First-principles data

amorphous InGaZnO4, O atom (bonded to 3 In; 3.29 Å from the defect) at an O vacancy holding one H (charge -1; as H on metal; the missing O was bonded to 3 In and 1 Zn; nearest metals Zn at 1.6 Å, In at 2.0 Å, In at 2.3 Å, In at 2.5 Å and Ga at 3.6 Å) by r²SCAN (remark: not checked against measurements; a learned potential made the glass; metals trap two of the electrons, and in HSE06 such forms are almost never as stable as charge +1; without the cell's charged background, about 0.2 eV higher per unit of positive charge; with the core hole its sign may differ) => O 1s BE shift (initial state only) vs. mean O BE of the defect-free film -0.72 eV, initial-state chemical shift of the O 1s XPS binding energy from the same atom's defect-free value 0.00 eV